Computed values

interstitial N at the Σ3 (112)[1-10] symmetric tilt grain boundary in L12 Al3Sc, 1 solute atom per 1.64 nm² | RPBE (remark: not checked against measurements) | E_seg at the most stable site, relative to a bulk Al3Sc interstitial site (negative = bound) -0.84 eV
interstitial H at the coincidence interface of Al3Sc(111) with Si-terminated 3C-SiC(111), 1 solute per 1.16 nm², 4:13 surface unit cell match, twist angle 13.9°, SiC strain 4.1% and 4.1% | RPBE (remark: not checked against measurements; an idealized interface, with no sites tried inside the SiC) | E_seg at the most stable site, relative to a bulk Al3Sc interstitial site (negative = bound) -0.85 eV
F interstitial at the coincidence-lattice interface between Al3Sc(111) and N-terminated TiN(111), most stable interstitial site, solute density one per 0.87 nm², cells matched 1:4 at the surfaces, in-plane twist 0°, TiN strains -3.4% and -3.4% | DFT-r2SCAN (remark: not checked against measurements; an idealized interface, with no sites tried inside the TiN) | energy of the segregated solute minus that of the solute at an interstitial site in bulk Al3Sc -1.17 eV